{"compound": "SiHCl2 adsorbed on the CH3-precovered, Si-terminated C54-TiSi2(111) surface (10.3 CH3/nm²)", "system": "1.36 nm² of surface per periodic cell", "method": "rev-vdW-DF2", "remark": "the surface itself rearranges; includes a transfer of charge that depends on the cell, and is probably overstated; the layer has a lower arrangement that the search missed; may include a further rebuilding of the surface", "Cl-Si bond length within the adsorbate [Å]": 2.15, "Si-H bond length within the adsorbate [Å]": 1.52}